First-principles data

r²SCAN gives Na3TlSnSe4 (P-43m, No. 215) a net magnetization of 0.00 μB/atom.
G0W0 from r²SCAN gives Li2CrVO4 (R-3m) a G0W0/r2SCAN lowest spin-allowed direct bandgap of 1.51 eV, a spin splitting of the conduction band edge (r2SCAN+G0W0) of 0.00 eV, an E_g (G0W0/r2SCAN) of 1.36 eV and an exchange splitting of the valence band maximum from G₀W₀ on top of r²SCAN of 0.00 eV.
r²SCAN gives GdAu6Cd (Fm-3m, No. 225) a modulus of elasticity in shear of 16 GPa and an elastic modulus (E) of 46 GPa.
r²SCAN+U gives Mn2ScOsO6 (R3, No. 146) a maximum local moment m_max of 4.11 Bohr magnetons, a magnetisation μ_0M of 0.00 T and an energy of the lowest non-ferromagnetic order relative to the ferromagnetic state of -124 meV per magnetic atom.
PBE predicts that KHfH5 (P4/n, No. 85) has a formation energy per atom of -0.33 eV/atom.
r²SCAN predicts that NaInSn2 (C2221, No. 20) has an atomic volume of 30.3 Å^3/atom.
r²SCAN+D4 predicts that P4S6 (P21/m) has a D_calc of 2.20 g/cm^3 and a ΔE vs. competing phases of 15 meV/atom.
r²SCAN predicts that La2Cd2(CN2)5 (C2/m, No. 12) has a formation energy per atom of -0.52 eV/atom.
r²SCAN gives Ca13Zn6 (Im-3, No. 204) (NSP calculation) a D_calc of 2.42 g/cm^3, an atomization energy per atom of 2.01 eV/atom and a density of states at the Fermi level of 0.76 per eV per atom.
r²SCAN gives CrCuGa (P63/mmc, No. 194) a D_calc of 7.51 g/cm^3, an atomization energy per atom of 3.51 eV/atom and a density of states at the Fermi level of 0.471 per eV per atom.
r²SCAN gives SrNi3Ga2 (P6/mmm, No. 191) an atomic volume of 15.6 Å^3/atom.
PBEsol+DMFT at 600 K, paramagnetic predicts that LaPd3O4 (Pm-3n, No. 223) (double counting: following, kelvin: 600) has an E_g (DMFT, paramagnetic) of 0.0 eV, a mass enhancement m*/m from DFT+DMFT of 1.4, a DMFT Sommerfeld coefficient C_el/T per formula unit of 15.8 mJ/(mol K²), a largest long-time local moment (z component, paramagnetic DMFT) of 0.2 Bohr magnetons and a largest equal-time local moment along one axis in DMFT of 0.94 Bohr magnetons.
r²SCAN+U gives K2Al2V2O9 (P-3m1, No. 164) a D_calc of 2.63 g/cm^3 and a ΔE vs. competing phases of 85 meV/atom.
r²SCAN predicts that Mg2Pd3PtCu2 (I-4m2) has a D_calc of 10.08 g/cm^3, a ΔE vs. competing phases of -3 meV/atom, an atomization energy per atom of 4.15 eV/atom and a density of states at the Fermi level of 0.29 per eV per atom.
r²SCAN+rVV10 predicts that MgBeTe2 (Pna21) has a D_calc of 4.36 g/cm^3, a ΔE vs. competing phases of 37 meV/atom and an atomization energy per atom of 3.39 eV/atom.
r²SCAN predicts that Lu2O2Te (Pnma, No. 62) (NSP calculation) has a formation energy per atom of -3.17 eV/atom.
r²SCAN+rVV10 predicts that In2ZrBr6 (P-3, No. 147) has a formation energy per atom of -1.23 eV/atom.
r²SCAN predicts that ScTiGe2 (Amm2, No. 38) has an atomic volume of 17.4 Å^3/atom.
r²SCAN+rVV10 gives bismuth oxysulfide (Bi2O2S) (Pnma, No. 62) a net magnetization of 0.00 μB/atom.
r²SCAN+U gives FeTiSbO6 (R3) a net magnetization of 0.00 μB/atom.
r²SCAN+rVV10 gives Rb2PdSb2 (Cmcm, No. 63) (NSP calculation) an atomic volume of 36.5 Å^3/atom.
r²SCAN gives lithium tetrafluoroaurate (LiAuF4) (C2/m, No. 12) a D_calc of 5.98 g/cm^3, a ΔE vs. competing phases of 24 meV/atom and an atomization energy per atom of 3.31 eV/atom.
HSE06 predicts that CoMnF6 (R-3, No. 148) has a net magnetization of 0.75 μB/atom.
HSE06 gives Be2BCN (P63/mmc) a formation energy per atom of -0.65 eV/atom.
r²SCAN+rVV10 gives WC (Fm-3m) a net magnetization of 0.00 μB/atom.
r²SCAN predicts that Ba2SrV2O8 (P21/m, No. 11) has a D_calc of 4.97 g/cm^3, a ΔE vs. competing phases of 4 meV/atom and an atomization energy per atom of 6.05 eV/atom.
r²SCAN+U predicts that LiCdVF6 (P-31c) (element: Li) has an energy above the convex hull with all lithium removed of -17 meV/atom.
HSE06 gives Li8O(BO3)2 (P-1, No. 2) a theoretical direct gap E_g^dir of 6.37 eV.
r²SCAN+rVV10 predicts that CuGe2O5(OH) (Pmn21) has a D_calc of 5.89 g/cm^3, a ΔE vs. competing phases of 52 meV/atom and an atomization energy per atom of 4.59 eV/atom.
r²SCAN gives V4Ni2ZnB4 (Immm, No. 71) a D_calc of 6.72 g/cm^3, an atomization energy per atom of 5.58 eV/atom and a density of states at the Fermi level of 0.56 per eV per atom.
r²SCAN+rVV10 predicts that Sr2CoN2 (I4/mmm, No. 139) has an atomic volume of 18.3 Å^3/atom.
r²SCAN gives CaGdRuH6 (F-43m, No. 216) a formation energy per atom of -0.62 eV/atom.